Computed values

## Fe2IrAl intermetallic (#123), in the unit cell of Fe2CoAl
GGA-PBEsol results
mean distance to the nearest neighbour: 2.434 Å
mean distance from the Ir site to its 12 nearest neighbours: 2.581 Å

## Pb4Ti2Sb2O13 (#44), +1.5% biaxial strain in (100), no Poisson relaxation
GGA-PBE results
mean distance to the nearest neighbour: 2.066 Å
shortest distance from Pb to its first shell of neighbours: 2.307 Å
longest distance from Pb to its first shell of neighbours: 3.079 Å

## tin telluride (SnTe) (#225), in the unit cell of GeTe
GGA-PBEsol results
mean distance to the nearest neighbour: 2.951 Å
mean distance from the Sn site to its 6 nearest neighbours: 2.951 Å

## HfZrSn2Se8, sheet
GGA-PBEsol results
mean distance to the nearest neighbour: 2.678 Å
height between the outermost atoms: 3.192 Å
lattice constant a: 3.708 Å
lattice constant b: 13.35 Å
mean distance from the Sn site to its 6 nearest neighbours: 2.722 Å

## lead zinc telluride (PbZnTe2) (#166), in the unit cell of PbCdTe2
GGA-PBE results
mean distance to the nearest neighbour: 3.096 Å
mean distance from the Zn site to its 6 nearest neighbours: 3.020 Å

## palladium iridium germanide (PdIr3Ge4) (#6), in the unit cell of PdNi3Ge4
GGA-PBE results
mean distance to the nearest neighbour: 2.439 Å
mean distance from the Ir site to its 10 nearest neighbours: 2.638 Å

## potassium lithium niobium oxide (KLiNb2O6) (#146), -3% biaxial strain in (0001), no Poisson relaxation
GGA-PBE results
mean distance to the nearest neighbour: 1.960 Å
shortest distance from K to its first shell of neighbours: 2.651 Å
longest distance from K to its first shell of neighbours: 2.780 Å

## TaNb3W4Mo4 intermetallic (#8), under uniaxial strain of +3% in the [100] direction, other dimensions fixed
GGA-PBE results
mean distance to the nearest neighbour: 2.743 Å
shortest distance from Ta to its first shell of neighbours: 2.810 Å
longest distance from Ta to its first shell of neighbours: 2.844 Å

## barium tin nitride (BaSnN3) (#74), in the unit cell of BaSnO3
GGA-PBE results
mean distance to the nearest neighbour: 2.262 Å
mean distance from the N site to its 2 nearest neighbours: 2.089 Å

## LaYO3 (P-3m1), on the lattice of LaScO3
GGA-PBEsol results
mean distance to the nearest neighbour: 2.277 Å
mean distance from the Y site to its 4 nearest neighbours: 2.196 Å

## magnesium zinc tin selenide (MgZnSnSe4) (#82), +0.75% shear deformation between [001] and [100]
GGA-PBEsol results
mean distance to the nearest neighbour: 2.484 Å
shortest distance from Sn to its first shell of neighbours: 2.554 Å
longest distance from Sn to its first shell of neighbours: 2.557 Å

## ordered PbTe0.5S0.5 (#123), +5.4% shear deformation between [110] and [001]
GGA-PBE results
mean distance to the nearest neighbour: 3.160 Å
shortest distance from S to its first shell of neighbours: 3.160 Å
longest distance from S to its first shell of neighbours: 3.161 Å